DD-PBE0 on HSE06 geometries gives Pd incorporated on the Al sublattice in 2H-AlN (charge +2, spin 1/2, about Cs symmetry, nucleus: Al with 4 N at 1.86 to 1.94 Å, 3.14 Å from the atom with the most spin, mean of 4 alike) a quadrupole coupling eQVzz/h of ²⁷Al of 7.69 MHz and a net spin on the atom (in its Voronoi cell) of 0.000 electrons.